Calculated properties

A substitutional vanadium impurity at the Ge site in zinc-blende Ge₀.₅Si₀.₅ was studied in r2SCAN with HSE06 band edges (remark: a further charge may be stable; this method missed its lab check), where its maximum stable charge state, q_max equals 0.00 e and its minimum stable charge q_min equals -1 e.
The reaction O-H* + Ru(EtCp)(dmpd) → O-Ru(EtCp)* + Hdmpd (Ru(EtCp)(dmpd) = (2,4-dimethylpentadienyl)(ethylcyclopentadienyl)ruthenium) on amorphous TiO₂ with 4.1 OH/nm² (surface cell area 1.46 nm²) was studied in HSE06-D3(BJ)//r2SCAN+rVV10 (remark: not checked against measurements; one patch of a glass that a learned potential made), where its energy change of reaction from isolated reactants to adsorbed products equals -1.39 eV, its reaction energy from the separated reactants to the separated products equals 0.47 eV and its desorption energy E_des of the gas-phase product equals 1.85 eV.
a 6-layer WSe₂ slab with the stacking sequence AbA BcB CaC AbA BcB CaC (atomic planes listed from the bottom, A/B/C for anions and a/b/c for cations) was studied in r2SCAN+rVV10 (remark: not checked against measurements), where its E_VBM(Γ) − E_vac (top side) equals -5.141 eV, its proportion of the valence-band-edge state localised in layer 1 from the bottom equals 0.00 %, its proportion of the valence-band-edge state localised in layer 2 from the bottom equals 2 %, its proportion of the valence-band-edge state localised in layer 3 from the bottom equals 9 %, its proportion of the valence-band-edge state localised in layer 4 from the bottom equals 30 % and its proportion of the valence-band-edge state localised in layer 5 from the bottom equals 44 %.
Within PBEsol on r2SCAN+rVV10 geometries, a free-standing (100) film of 6 cation layers cut from polar orthorhombic (Pca21) ZrO2 (polar axis c, with 4 H2O taken up on each face per 26 Å² cell) (remark: not checked against measurements) is found to have a relative energy ΔE taking the bulk m-phase (P21/c) and isolated H₂O at 0 K as zero of -233.8 meV per cation and a bulk energy difference ΔE, parent phase minus monoclinic (P21/c) phase of 52.3 meV per cation.
Within scalar-relativistic LDA, the isolated neutral Mn–Re diatomic system (head-on impact, CM-frame energies, lowest electronic state obtained) (remark: not checked against measurements; lacks spin-orbit coupling, which matters here) is found to have a turning-point distance for a collision energy of 1 eV of 1.530 Å, a turning-point distance for a collision energy of 3 eV of 1.484 Å, a turning-point distance for a collision energy of 10 eV of 1.382 Å, a turning-point distance for a collision energy of 30 eV of 1.237 Å and a turning-point distance for a collision energy of 100 eV of 1.037 Å.
Within r2SCAN ΔSCF, a Zn atom (neighbours O at 1.88, 1.90, 1.93 and 2.30 Å; nearest metal In at 3.01 Å) in amorphous In-Zn oxide (In:Zn = 1:1) (defect-free, quenched sample 2) (remark: not checked against measurements; a learned potential made the glass) is found to have a Zn 2p core-level shift (CLS) from the mean Zn binding energy in the pristine film of 0.26 eV.
Within rev-vdW-DF2//r2SCAN+rVV10, the etch step *RuO2 + *Cl → RuO2Cl(g) (the Ru is an adatom, and takes Cl from the terrace) on Ru(0001) with 1.0 Cl/nm² on the terrace (1.01 nm² supercell) (remark: not checked against measurements; the open-shell product is less sure) is found to have a net reaction energy after product desorption of 5.17 eV and a desorption energy of the gaseous product from its lowest adsorbed form found of 4.56 eV.
Ta on W's site in amorphous W4N (mean over sites) was studied in PBEsol on r2SCAN geometries (remark: not checked against measurements; a learned potential made the glass; only 2 sites gave a value; sites were chosen for an easy hop of the host's atom), where its impurity–vacancy binding energy with a neighboring V_W (positive values mean attraction) equals 0.20 eV.